Calculated properties

| Formula | Symmetry | Case | Functional | Result |
|---|---|---|---|---|
| Mg3HfTi2N6 | C2/m, monoclinic | - | r2SCAN | lattice parameter a 5.317 Å; cell length b 9.214 Å; unit-cell edge length c 5.332 Å |
| MgCuAs (11-20) | P3m1, trigonal | 8.2 Å thick film | HSE06 | electron affinity χ 3.97 eV |